Calculated properties

t-HfO2:Nd (P42/nmc) with 6.25% Nd on the cation sublattice and 1.56% charge-compensating V_O on the O sublattice, stress-free, one quasi-random Hf30Nd2O63 cell by r2SCAN meta-GGA (remark: the same calculation in r2SCAN+rVV10 missed its lab check; the tetragonal cell is distorted, and is tetragonal only on average) → mean static dielectric constant at fixed strain 45.5, smallest eigenvalue of the static εr tensor at zero strain change 25.2, intermediate principal component of the static permittivity tensor (clamped) 34.8, ε_max^S (static, largest principal value) 76.6
In-Ga-Zn oxide (amorphous, 1:1:2 metal atomic ratio), O atom (bonded to 1 Ga and 3 Zn; 2.61 Å from the defect) at interstitial H (charge -1; as H on metal; nearest metals Ga at 1.6 Å, Zn at 1.9 Å, Zn at 2.3 Å, In at 3.0 Å and Zn at 3.2 Å) by HSE06 on r2SCAN geometries (remark: such values missed their lab check; a learned potential made the glass; usually not the lowest form at this charge; includes a lasting rearrangement of the glass) → electric quadrupole coupling constant C_Q of the O-17 nucleus -4.43 MHz
reaction NbO(OH)(g) + e⁻ → Nb(OH)⁺(g) + O(g) + 2e⁻ by CCSD(T)//ωB97X-D3(BJ) (remark: not checked against measurements; some of this molecule's thresholds have a large triples correction) → 0 K thermochemical limit for the reaction 14.11 eV
silanol-terminated SiO2(101) in the α-cristobalite structure, αOH = 4.9 OH/nm² (single silanols only), reaction O-SiMe3* + OH → O-SiMe2(OH)* + Me (ligand's substitution by a radical; following O-H* + SiMe3(NMe2) → O-SiMe3* + HNMe2; the grafted Si is bonded to one O of the surface), 1.63 nm² cell by ωB97M-V//r2SCAN+rVV10 with a CCSD(T) cluster correction (remark: not checked against measurements; other bonds change too) → E(separated products) − E(separated reactants) -1.75 eV, reaction energy from separated reactants to adsorbed products, before desorption -2.00 eV, desorption energy of the gas-phase product 0.24 eV
amorphous Ga-Zn oxide (Ga:Zn = 2:1), Ga atom (neighbours O at 1.86, 1.89 and 1.93 Å; nearest metal Zn at 2.80 Å; 1.69 Å from the defect) with the most spin in its sphere at an O vacancy (charge +1; the missing O was bonded to 3 Ga; nearest metals Ga at 1.7 Å, Ga at 2.4 Å, Zn at 3.3 Å, Zn at 3.4 Å and Ga at 3.5 Å) by r2SCAN meta-GGA (remark: not checked against measurements; a learned potential made the glass; this method's Ga and In couplings were 30 to 70% too small in two measured radicals; the isotropic part lacks core polarization; this form is never the stable one in HSE06) → A_iso(⁶⁹Ga) 3208 MHz, ⁶⁹Ga hyperfine tensor eigenvalue closest to zero 3132 MHz, intermediate-magnitude ⁶⁹Ga A-tensor principal component 3135 MHz, largest-magnitude ⁶⁹Ga A-tensor principal component 3356 MHz
isolated neutral Te–Re atom pair, lowest electronic state found, spin-unrestricted by scalar-relativistic r2SCAN → ⟨S^2⟩ at 1.5 Å separation 0.76, ⟨S^2⟩ at 1.6 Å separation 0.76, ⟨S^2⟩ at 1.8 Å separation 0.76, ⟨S^2⟩ at 2 Å separation 8.78, ⟨S^2⟩ at 2.2 Å separation 8.79, ⟨S^2⟩ at 2.4 Å separation 8.81
O at the coincidence interface of Ru(0001) with bcc Ta(110), one solute atom per 0.76 nm², matched at 6:5 surface cells, rotated by 19.5°, Ta strained by 0.2% and -1.8% by DFT (PBEsol) (remark: the same calculation in r2SCAN missed its lab check; an idealized interface, with no sites tried inside the Ta; the conductor would break within itself first) → solute-induced change in the work of separation per solute atom in the Rice-Wang model, solute on the Ru side after fracture (negative = embrittling) 0.34 eV
polar o-Hf0.5Zr0.5O2 with 6.25% of the cations replaced by Y and 1.56% of the O sites left vacant as compensation, (111) film at 0% biaxial strain, one quasi-random Hf15Zr15Y2O63 cell by r2SCAN+rVV10 (remark: not checked against measurements) → mean static dielectric constant at fixed strain 22.9, static dielectric constant normal to the film at fixed strain 22.6, average high-frequency dielectric constant ε∞ 4.82, ε11^S (static, a = long axis) 19.9, ε22(0), electronic plus ionic, at fixed strain 24.1, εcc(0) at fixed strain, c being the polar axis 24.7
HfO2, tetragonal, S.G. P42/nmc, 18.8% of cation sites occupied by Ge, stress-free, one quasi-random Hf26Ge6O64 cell by HSE06 hybrid DFT (remark: not checked against measurements; the tetragonal cell is distorted, and is tetragonal only on average) → average high-frequency dielectric constant ε∞ 4.27
all-amorphous SiO2-on-InGaZnO4 stack, O vacancy with added H (charge +3; 1.2 Å into the amorphous InGaZnO4 from the interface; nearest its centre are H at 0.0 Å, O at 1.0 Å and O at 1.8 Å) in a stack by PBEsol on HSE06 geometries (remark: atoms' shifts narrowly missed their lab check; one small model of the interface; includes a wider rearrangement of the stack; atoms move off their sites; the passivant doesn't stay bonded at the defect) → change in initial-state O 1s binding energy caused by the defect at one atom 3.4 Å from its centre 1.01 eV, initial-state O 1s core-level shift (CLS) in binding energy due to the defect for a single atom at 3.8 Å from its centre (3rd highest in value of 3 inequivalent sites there) 0.40 eV, defect-induced initial-state O 1s binding-energy shift for one atom 3.8 Å from the defect center (2nd highest value among 3 site types at that distance) 0.49 eV, defect-induced O 1s XPS binding energy shift in the initial-state approximation for the one atom of the highest-valued of 3 types located 3.8 Å from the center of the defect 1.72 eV
elementary step HCOOH* → HCOO* + H* on Cl-covered Mo(110) with 8.9 preadsorbed Cl atoms per nm², 1.12 nm² cell by optB88-vdW//rev-vdW-DF2 (remark: the same calculation in rev-vdW-DF2 missed its lab check on clean surfaces' barriers; the layer rearranges into a higher form than its reference, and a lower one may exist; it binds differently on the clean surface) → transition-state destabilisation relative to the clean surface, both energies referenced to the gas (positive = less stable) 1.31 eV
Al/Ni-terminated NiAl(110) with H in a subsurface interstitial position, the most weakly bound atom of an adsorbed layer of 10.0 H atoms/nm² (7 per cell), with the others left on the surface, most stable site 2.15 to 4.3 Å deep by BEEF-vdW on rescaled rev-vdW-DF2 geometries (remark: the same calculation in rev-vdW-DF2 missed its lab check on pure metals) → E − E(H on surface) 0.73 eV
slab model of the orthorhombic Pca21 ZrO2 (111) surface (free-standing, 5 cation layers), polar axis c, with 2 × (O replaced by 2 F) on each face per 46 Å² cell by r2SCAN+rVV10 (remark: not checked against measurements; it may have no barrier to the lower form; only metastable; the k-mesh can miss a band edge) → IP of the P+ surface 7.80 eV, ionisation potential at the negatively polarised face 9.10 eV, electron affinity (positive polarization face) 4.12 eV, P− surface electron affinity 5.42 eV, calculated bandgap (counting any surface states) 3.68 eV
P substituting for Al at the (211) twin boundary in θ-CuAl2, 1.36 solute atoms per nm² by r2SCAN meta-GGA (remark: not checked against measurements; may include another fault beside the boundary) → segregation energy relative to the equivalent site in bulk CuAl2 (negative if bound), most stable site -0.34 eV
amorphous In-Ga-Zn oxide (In:Ga:Zn = 2:1:1), In atom (bonded to 5 O; to 6 O without the defect; 2.41 Å from the defect) at an O vacancy (charge +2; the missing O was bonded to 2 In and 1 Zn; nearest metals In at 2.2 Å, Zn at 2.4 Å, In at 2.4 Å, In at 3.1 Å and Zn at 3.2 Å) by LAK on r2SCAN geometries (remark: such values missed their lab check, which had only other elements; a learned potential made the glass) → QCC C_Q for In-115 -158 MHz
4H-silicon carbide in P6_3mc, hexagonal, nearest-neighbor H(i)–P(Si) pair, on the hexagonal site of Si, net spin 0 μB at charge +2 and 1 μB at charge +1, in a metastable form at charge +2 by DD-r2SCAN (remark: one charge is never the lowest (negative U); the pair isn't bound at some charges) → mass-weighted displacement ΔQ between charge states +2 and +1 4.06 amu^½ Å, maximum atomic displacement between charge states +2 and +1 1.38 Å